r2SCAN meta-GGA gives Zr6CoHgSe in No. 174 a density of 8.08 g/cm³, an energy above the convex hull of competing phases of 21 meV/atom, a cohesive energy of 5.15 eV/atom and a N(E_F) of 1.10 per eV per atom. DFT (PBE) gives Hf4TiN4Cl in No. 164 (spin-paired calculation) a density of 10.34 g/cm³, a cohesive energy of 6.93 eV/atom and a N(E_F) of 0.40 per eV per atom. r2SCAN meta-GGA predicts that Ta3Mn3SiB2 in P-62m has a density of 11.92 g/cm³, an energy above the convex hull of competing phases of 70 meV/atom, a cohesive energy of 6.14 eV/atom and a N(E_F) of 0.17 per eV per atom. r2SCAN+rVV10 predicts that NaNi3Be2Sb2 in R-3m has a density of 6.13 g/cm³, an energy above the convex hull of competing phases of 53 meV/atom, a cohesive energy of 4.01 eV/atom and a N(E_F) of 0.44 per eV per atom. r2SCAN meta-GGA predicts that GdNb2B6 in No. 194 has a density of 7.45 g/cm³, a cohesive energy of 6.70 eV/atom and a N(E_F) of 0.18 per eV per atom. DFT (PBE) predicts that TaOsB in No. 51 has a density of 16.99 g/cm³, an energy above the convex hull of competing phases of 8 meV/atom, a cohesive energy of 8.14 eV/atom and a N(E_F) of 0.43 per eV per atom. r2SCAN meta-GGA gives 2H-LiNbSe2 a density of 5.87 g/cm³ and a cohesive energy of 4.51 eV/atom. DFT (PBE) gives Er3Mo2B10 in No. 191 a density of 8.65 g/cm³, an energy above the convex hull of competing phases of 61 meV/atom and a N(E_F) of 0.23 per eV per atom.